compound  case  theory  remark  result
two-atom system of uncharged F and Sb in free space  lowest electronic state found, relative to the separated-atom limit  scalar-relativistic PBE0  not checked against measurements  interaction energy at a separation of 0.2 Å 8426.9 eV; interaction energy at a separation of 0.25 Å 5186.9 eV; interaction energy at a separation of 0.3 Å 3412.1 eV; interaction energy at a separation of 0.35 Å 2376.4 eV; interaction energy at a separation of 0.4 Å 1711.8 eV; interaction energy at a separation of 0.45 Å 1245.5 eV
two-atom system of uncharged Be and Si in free space  lowest electronic state found, relative to the separated-atom limit  scalar-relativistic PBE0  not checked against measurements  interaction energy at a separation of 2 Å -1.585 eV
two-atom system of uncharged Se and Sn in free space  lowest electronic state found, relative to the separated-atom limit  scalar-relativistic CCSD(T)  not checked against measurements  interaction energy at a separation of 2 Å -2.828 eV; interaction energy at a separation of 2.2 Å -4.310 eV
two-atom system of uncharged S and I in free space  lowest electronic state found, relative to the separated-atom limit  scalar-relativistic PBE0  not checked against measurements  interaction energy at a separation of 1.2 Å 71.04 eV; interaction energy at a separation of 1.3 Å 47.09 eV; interaction energy at a separation of 1.4 Å 30.24 eV; interaction energy at a separation of 1.5 Å 18.61 eV; interaction energy at a separation of 1.6 Å 10.75 eV; interaction energy at a separation of 1.8 Å 2.115 eV
an isolated pair of neutral Lu and Ir atoms  lowest electronic state found, relative to the separate atoms  scalar-relativistic r²SCAN  not checked against measurements; lacks spin-orbit coupling, which matters here  interaction energy at a separation of 1.1 Å 158.1 eV; interaction energy at a separation of 1.2 Å 94.28 eV; interaction energy at a separation of 1.3 Å 55.34 eV; interaction energy at a separation of 1.4 Å 31.30 eV; interaction energy at a separation of 1.5 Å 16.41 eV; interaction energy at a separation of 1.6 Å 7.227 eV
two-atom system of uncharged Na and Al in free space  lowest electronic state found, relative to the separated-atom limit  scalar-relativistic MP2  not checked against measurements  interaction energy at a separation of 0.35 Å 963.2 eV; interaction energy at a separation of 0.4 Å 690.4 eV; interaction energy at a separation of 0.45 Å 514.4 eV; interaction energy at a separation of 0.5 Å 398.2 eV; interaction energy at a separation of 0.6 Å 262.4 eV; interaction energy at a separation of 0.7 Å 157.9 eV
an isolated pair of neutral Sr and Bi atoms  lowest electronic state found, relative to the separate atoms  scalar-relativistic CCSD(T)  not checked against measurements  interaction energy at a separation of 0.45 Å 5180.3 eV; interaction energy at a separation of 0.5 Å 3710.0 eV; interaction energy at a separation of 0.6 Å 2049.9 eV; interaction energy at a separation of 0.7 Å 1215.4 eV; interaction energy at a separation of 0.8 Å 741.3 eV; interaction energy at a separation of 0.9 Å 462.5 eV
two-atom system of uncharged Zn and Hg in free space  lowest electronic state found, relative to the separated-atom limit  scalar-relativistic r²SCAN  not checked against measurements  interaction energy at a separation of 0.8 Å 503.8 eV; interaction energy at a separation of 0.9 Å 311.7 eV; interaction energy at a separation of 1 Å 198.0 eV; interaction energy at a separation of 1.1 Å 127.5 eV; interaction energy at a separation of 1.2 Å 81.96 eV; interaction energy at a separation of 1.3 Å 53.02 eV
an isolated pair of neutral H and Ge atoms  lowest electronic state found, relative to the separate atoms  scalar-relativistic MP2  not checked against measurements  interaction energy at a separation of 0.6 Å 43.07 eV; interaction energy at a separation of 0.7 Å 25.82 eV; interaction energy at a separation of 0.8 Å 14.89 eV; interaction energy at a separation of 0.9 Å 7.958 eV; interaction energy at a separation of 1 Å 3.560 eV; interaction energy at a separation of 1.1 Å 0.802 eV
two-atom system of uncharged Sc and Br in free space  lowest electronic state found, relative to the separated-atom limit  scalar-relativistic LDA  not checked against measurements  interaction energy at a separation of 2 Å -3.737 eV; interaction energy at a separation of 2.2 Å -4.760 eV
two-atom system of uncharged Cl and Ta in free space  lowest electronic state found, relative to the separated-atom limit  scalar-relativistic MP2  not checked against measurements; lacks spin-orbit coupling, which matters here; less sure, as one determinant describes the pair poorly  interaction energy at a separation of 1.8 Å -1.268 eV; interaction energy at a separation of 2 Å -3.702 eV
an isolated pair of neutral Ru and Pb atoms  lowest electronic state found, relative to the separate atoms  scalar-relativistic MP2  not checked against measurements; lacks spin-orbit coupling, which matters here  interaction energy at a separation of 1.1 Å 194.1 eV; interaction energy at a separation of 1.2 Å 126.4 eV; interaction energy at a separation of 1.3 Å 81.82 eV; interaction energy at a separation of 1.4 Å 52.03 eV; interaction energy at a separation of 1.6 Å 20.77 eV; interaction energy at a separation of 2.4 Å -1.553 eV
two-atom system of uncharged Li and Na in free space  lowest electronic state found, relative to the separated-atom limit  scalar-relativistic r²SCAN  not checked against measurements  interaction energy at a separation of 0.6 Å 78.71 eV; interaction energy at a separation of 0.7 Å 47.64 eV; interaction energy at a separation of 0.8 Å 29.27 eV; interaction energy at a separation of 0.9 Å 18.46 eV; interaction energy at a separation of 1 Å 12.05 eV; interaction energy at a separation of 1.1 Å 8.182 eV
two-atom system of uncharged Rh and Pb in free space  lowest electronic state found, relative to the separated-atom limit  scalar-relativistic LDA  not checked against measurements  interaction energy at a separation of 0.9 Å 479.1 eV; interaction energy at a separation of 1 Å 303.0 eV
an isolated pair of neutral Ne and Fe atoms  lowest electronic state found, relative to the separate atoms  scalar-relativistic ωB97M-V  not checked against measurements  interaction energy at a separation of 0.15 Å 9016.4 eV; interaction energy at a separation of 0.2 Å 5122.2 eV; interaction energy at a separation of 0.25 Å 3199.1 eV; interaction energy at a separation of 0.3 Å 2153.5 eV; interaction energy at a separation of 0.35 Å 1500.4 eV; interaction energy at a separation of 0.4 Å 1030.8 eV
an isolated pair of neutral Sc and Mo atoms  lowest electronic state found, relative to the separate atoms  scalar-relativistic ωB97M-V  not checked against measurements  interaction energy at a separation of 1.2 Å 42.25 eV; interaction energy at a separation of 1.3 Å 25.21 eV; interaction energy at a separation of 1.4 Å 14.38 eV; interaction energy at a separation of 1.5 Å 7.710 eV; interaction energy at a separation of 1.6 Å 3.838 eV; interaction energy at a separation of 1.8 Å 0.186 eV
two-atom system of uncharged He and Sc in free space  lowest electronic state found, relative to the separated-atom limit  scalar-relativistic CCSD(T)  not checked against measurements  interaction energy at a separation of 0.25 Å 701.1 eV; interaction energy at a separation of 0.3 Å 480.4 eV; interaction energy at a separation of 0.35 Å 336.8 eV; interaction energy at a separation of 0.4 Å 241.1 eV; interaction energy at a separation of 0.45 Å 176.6 eV; interaction energy at a separation of 0.5 Å 132.3 eV
two-atom system of uncharged F and Ca in free space  lowest electronic state found, relative to the separated-atom limit  scalar-relativistic LDA  not checked against measurements  interaction energy at a separation of 1.5 Å -3.789 eV; interaction energy at a separation of 1.6 Å -5.349 eV
an isolated pair of neutral Cs and Pb atoms  lowest electronic state found, relative to the separate atoms  scalar-relativistic PBE0  not checked against measurements  interaction energy at a separation of 0.4 Å 9426.7 eV; interaction energy at a separation of 0.45 Å 6637.0 eV; interaction energy at a separation of 0.5 Å 4833.6 eV; interaction energy at a separation of 0.6 Å 2703.9 eV; interaction energy at a separation of 0.7 Å 1580.5 eV; interaction energy at a separation of 0.8 Å 974.1 eV
two-atom system of uncharged K and Rb in free space  lowest electronic state found, relative to the separated-atom limit  scalar-relativistic r²SCAN  not checked against measurements  interaction energy at a separation of 0.25 Å 7716.0 eV; interaction energy at a separation of 0.3 Å 5047.7 eV; interaction energy at a separation of 0.35 Å 3505.0 eV; interaction energy at a separation of 0.4 Å 2519.9 eV; interaction energy at a separation of 0.45 Å 1789.8 eV; interaction energy at a separation of 0.5 Å 1301.4 eV
two-atom system of uncharged Fe and Sr in free space  lowest electronic state found, relative to the separated-atom limit  scalar-relativistic PBE0  not checked against measurements  interaction energy at a separation of 2 Å 1.548 eV; interaction energy at a separation of 2.2 Å 0.745 eV; interaction energy at a separation of 2.4 Å 0.061 eV
two-atom system of uncharged He and In in free space  lowest electronic state found, relative to the separated-atom limit  scalar-relativistic r²SCAN  not checked against measurements  interaction energy at a separation of 2.2 Å 0.331 eV; interaction energy at a separation of 2.4 Å 0.177 eV; interaction energy at a separation of 2.6 Å 0.095 eV; interaction energy at a separation of 2.8 Å 0.050 eV
an isolated pair of neutral H and Cr atoms  lowest electronic state found, relative to the separate atoms  scalar-relativistic CCSD(T)  not checked against measurements  interaction energy at a separation of 0.35 Å 179.4 eV; interaction energy at a separation of 0.4 Å 126.0 eV; interaction energy at a separation of 0.45 Å 90.28 eV; interaction energy at a separation of 0.5 Å 65.90 eV; interaction energy at a separation of 0.6 Å 36.94 eV; interaction energy at a separation of 0.7 Å 21.78 eV
two-atom system of uncharged Li and Cs in free space  lowest electronic state found, relative to the separated-atom limit  scalar-relativistic MP2  not checked against measurements  interaction energy at a separation of 3 Å -0.216 eV